First-principles data

| crystal | symmetry | case | method | full width at half-maximum (FWHM) of the defect-related PL band at room temperature [eV] | defect Huang-Rhys factor S |
|---|---|---|---|---|---|
| Pb₃Ta₄O₁₃ | R3m, no. 160 | Tl dopant on a Pb site | r2SCAN meta-GGA | 0.55 | 15.1 |